Computed values

## Hf-Mn-Fe compound Hf₄MnFe₃ [P4/mmm], neutral Hf-on-Mn antisite defect, 32-atom simulation cell
GGA-PBEsol results
average nearest-neighbor outward relaxation at the defect site: 0.096 Å
max. displacement of host atoms: 0.097 Å